Simulation summary

Q: What does r2SCAN+U+rVV10 shifted to the HSE06 gap give for AgCo₂F₁₂ (space group P1̄)?
A: The refractive index at long wavelengths is 2.35, the electronic permittivity is 5.53, the refractive index at 589 nm is 3.32, the birefringence at long wavelengths is 0.459, the birefringence at 589 nm is 1.559 and the onset of direct absorption at 1 per μm is 1.95 eV.

Q: What does r2SCAN shifted to the HSE06 gap give for TlPdIO₆ (space group P312)?
A: The refractive index at long wavelengths is 2.30, the electronic permittivity is 5.28, the refractive index at 589 nm is 2.52, the birefringence at long wavelengths is 0.169, the birefringence at 589 nm is 0.200 and the onset of direct absorption at 1 per μm is 2.68 eV.

Q: What does r2SCAN+rVV10 shifted to the HSE06 gap give for C₁₈H₃₂N₄O₄ (space group P1̄)?
A: The refractive index at long wavelengths is 1.58, the electronic permittivity is 2.51, the refractive index at 589 nm is 1.60, the birefringence at long wavelengths is 0.137, the birefringence at 589 nm is 0.146 and the Abbe number is 56.

Task: estimate the r2SCAN shifted to the HSE06 gap result for Na₃Tb₂DyS₆ (space group C2/m).
Answer: refractive index at long wavelengths 2.22, electronic permittivity 4.93, refractive index at 589 nm 2.33, birefringence at long wavelengths 0.116, birefringence at 589 nm 0.144 and Abbe number 15

Task: estimate the r2SCAN+U shifted to the HSE06 gap result for Ba₃Co₂O₈ (space group R3̄m).
Answer: refractive index at long wavelengths 2.16, electronic permittivity 4.67, refractive index at 589 nm 2.33, birefringence at long wavelengths 0.023, birefringence at 589 nm 0.009 and onset of direct absorption at 1 per μm 2.75 eV

Task: estimate the r2SCAN shifted to the HSE06 gap result for SrCaTi2O6 (space group Pmc21).
Answer: refractive index at long wavelengths 2.20, electronic permittivity 4.85, refractive index at 589 nm 2.28, birefringence at long wavelengths 0.026, birefringence at 589 nm 0.029 and Abbe number 21

Q: What does r2SCAN shifted to the HSE06 gap give for Sr₃TcH₇ (space group P6₃/mmc)?
A: The refractive index at long wavelengths is 2.03, the electronic permittivity is 4.14, the refractive index at 589 nm is 2.17, the birefringence at long wavelengths is 0.010, the birefringence at 589 nm is 0.033 and the onset of direct absorption at 1 per μm is 2.38 eV.

Task: estimate the r2SCAN+rVV10 shifted to the HSE06 gap result for MgGaAlTeSe3 (space group P1).
Answer: refractive index at long wavelengths 2.45, electronic permittivity 6.02, refractive index at 589 nm 2.62, birefringence at long wavelengths 0.039, birefringence at 589 nm 0.063 and Abbe number 11

Task: estimate the r2SCAN+rVV10 shifted to the HSE06 gap result for BaBS₃ (space group P1).
Answer: refractive index at long wavelengths 2.16, electronic permittivity 4.66, refractive index at 589 nm 2.27, birefringence at long wavelengths 0.342, birefringence at 589 nm 0.416 and onset of direct absorption at 1 per μm 2.60 eV

Task: estimate the r2SCAN shifted to the HSE06 gap result for TlNO₃-III.
Answer: refractive index at long wavelengths 1.89, electronic permittivity 3.58, refractive index at 589 nm 1.94, birefringence at long wavelengths 0.060, birefringence at 589 nm 0.068 and Abbe number 26
Experiment gives it a refractive index of 1.817 (orthorhombic, at 589 nm).

Task: estimate the r2SCAN shifted to the HSE06 gap result for tetragonal CsReO₄ (space group I4₁/amd).
Answer: refractive index at long wavelengths 1.76, electronic permittivity 3.10, refractive index at 589 nm 1.79, birefringence at long wavelengths 0.008, birefringence at 589 nm 0.009 and Abbe number 34

Task: estimate the r2SCAN+rVV10 shifted to the HSE06 gap result for PbAlCl5 (space group C2/c).
Answer: refractive index at long wavelengths 1.78, electronic permittivity 3.18, refractive index at 589 nm 1.83, birefringence at long wavelengths 0.112, birefringence at 589 nm 0.138 and Abbe number 22

Q: What does r2SCAN shifted to the HSE06 gap + spin-orbit coupling give for Ca₆N₃H₂I (space group P3̄m1)?
A: The refractive index at long wavelengths is 2.20, the electronic permittivity is 4.83, the refractive index at 589 nm is 2.33, the birefringence at long wavelengths is 0.068, the birefringence at 589 nm is 0.100 and the onset of direct absorption at 1 per μm is 3.26 eV.

Q: What does r2SCAN shifted to the HSE06 gap give for Ba2AlNbO6 (space group R-3m)?
A: The refractive index at long wavelengths is 2.04, the electronic permittivity is 4.15, the refractive index at 589 nm is 2.08, the birefringence at long wavelengths is 0.003, the birefringence at 589 nm is 0.003 and the Abbe number is 33.

Task: estimate the r2SCAN+rVV10 shifted to the HSE06 gap result for C₆H₁₂N₂O₃ (space group P1̄).
Answer: refractive index at long wavelengths 1.60, electronic permittivity 2.57, refractive index at 589 nm 1.62, birefringence at long wavelengths 0.120, birefringence at 589 nm 0.130 and Abbe number 54

Q: What does r2SCAN+U shifted to the HSE06 gap give for Cr₂P₅O₁₅ (space group P2/c)?
A: The refractive index at long wavelengths is 2.23, the electronic permittivity is 4.97, the refractive index at 589 nm is 1.58, the birefringence at long wavelengths is 1.014, the birefringence at 589 nm is 0.260 and the onset of direct absorption at 1 per μm is 0.66 eV.

Task: estimate the r2SCAN shifted to the HSE06 gap result for CsZnRuF₆ (space group Imma).
Answer: refractive index at long wavelengths 1.58, electronic permittivity 2.51, refractive index at 589 nm 1.61, birefringence at long wavelengths 0.035, birefringence at 589 nm 0.054 and onset of direct absorption at 1 per μm 2.99 eV

Task: estimate the r2SCAN+rVV10 shifted to the HSE06 gap result for C₁₀H₁₈F₆N₄Si (space group P2₁/c).
Answer: refractive index at long wavelengths 1.59, electronic permittivity 2.52, refractive index at 589 nm 1.61, birefringence at long wavelengths 0.196, birefringence at 589 nm 0.211 and Abbe number 45

Q: What does r2SCAN shifted to the HSE06 gap give for ordered Hf₀.₅Zr₀.₅O₂ (space group P1̄)?
A: The refractive index at long wavelengths is 2.09, the electronic permittivity is 4.37, the refractive index at 589 nm is 2.13, the birefringence at long wavelengths is 0.075, the birefringence at 589 nm is 0.081 and the Abbe number is 44.

Task: estimate the r2SCAN+rVV10 shifted to the HSE06 gap result for Rb₄PdP₂S₈ (space group P1̄).
Answer: refractive index at long wavelengths 2.04, electronic permittivity 4.18, refractive index at 589 nm 2.13, birefringence at long wavelengths 0.212, birefringence at 589 nm 0.268 and Abbe number 15

Task: estimate the r2SCAN+rVV10 shifted to the HSE06 gap result for IrSF (space group P3m1).
Answer: refractive index at long wavelengths 2.84, electronic permittivity 8.05, refractive index at 589 nm 3.11, birefringence at long wavelengths 0.786, birefringence at 589 nm 1.009 and onset of direct absorption at 1 per μm 3.17 eV

Task: estimate the r2SCAN+rVV10 shifted to the HSE06 gap result for CmPSe4 (space group P-1).
Answer: refractive index at long wavelengths 2.58, electronic permittivity 6.64, refractive index at 589 nm 2.82, birefringence at long wavelengths 0.203, birefringence at 589 nm 0.268 and onset of direct absorption at 1 per μm 2.46 eV

Task: estimate the r2SCAN shifted to the HSE06 gap result for KPa2O5F (space group P4/mmm).
Answer: refractive index at long wavelengths 1.84, electronic permittivity 3.37, refractive index at 589 nm 1.87, birefringence at long wavelengths 0.138, birefringence at 589 nm 0.148 and Abbe number 34

Task: estimate the r2SCAN+rVV10 shifted to the HSE06 gap result for CdOsBr₆ (space group C2/m).
Answer: refractive index at long wavelengths 2.34, electronic permittivity 5.49, refractive index at 589 nm 2.79, birefringence at long wavelengths 0.320, birefringence at 589 nm 0.962 and onset of direct absorption at 1 per μm 1.82 eV

Task: estimate the r2SCAN+rVV10 shifted to the HSE06 gap result for FrSbCl₆ (space group C2/c).
Answer: refractive index at long wavelengths 1.82, electronic permittivity 3.30, refractive index at 589 nm 1.86, birefringence at long wavelengths 0.005, birefringence at 589 nm 0.006 and Abbe number 23

Q: What does r2SCAN+rVV10 shifted to the HSE06 gap give for Ra2TeS (space group R-3m)?
A: The refractive index at long wavelengths is 2.21, the electronic permittivity is 4.89, the refractive index at 589 nm is 2.36, the birefringence at long wavelengths is 0.015, the birefringence at 589 nm is 0.010 and the Abbe number is 9.2.

Q: What does r2SCAN shifted to the HSE06 gap give for tetragonal Na₃PS₄?
A: The refractive index at long wavelengths is 2.03, the electronic permittivity is 4.12, the refractive index at 589 nm is 2.09, the birefringence at long wavelengths is 0.010, the birefringence at 589 nm is 0.011 and the Abbe number is 23.

Q: What does r2SCAN shifted to the HSE06 gap give for natrochalcite-type RbCu₂H₃Se₂O₁₀?
A: The refractive index at long wavelengths is 1.71, the electronic permittivity is 2.94, the refractive index at 589 nm is 1.74, the birefringence at long wavelengths is 0.076, the birefringence at 589 nm is 0.083 and the Abbe number is 42.

Task: estimate the r2SCAN+rVV10 shifted to the HSE06 gap result for Cs₂Ce₂S₅ (space group Cmce).
Answer: refractive index at long wavelengths 2.80, electronic permittivity 7.83, refractive index at 589 nm 2.88, birefringence at long wavelengths 0.578, birefringence at 589 nm 0.483 and onset of direct absorption at 1 per μm 1.46 eV

Task: estimate the r2SCAN+rVV10 shifted to the HSE06 gap result for AgAlBr₃Cl (space group P1).
Answer: refractive index at long wavelengths 1.80, electronic permittivity 3.22, refractive index at 589 nm 1.83, birefringence at long wavelengths 0.031, birefringence at 589 nm 0.035 and Abbe number 35

Task: estimate the r2SCAN+rVV10 shifted to the HSE06 gap result for CaMgIn₂Cl₆ (space group R3̄).
Answer: refractive index at long wavelengths 1.93, electronic permittivity 3.73, refractive index at 589 nm 1.99, birefringence at long wavelengths 0.009, birefringence at 589 nm 0.006 and Abbe number 21

Task: estimate the r2SCAN shifted to the HSE06 gap result for Li₆NI₂F (space group Pmmn).
Answer: refractive index at long wavelengths 1.97, electronic permittivity 3.88, refractive index at 589 nm 2.06, birefringence at long wavelengths 0.038, birefringence at 589 nm 0.053 and Abbe number 14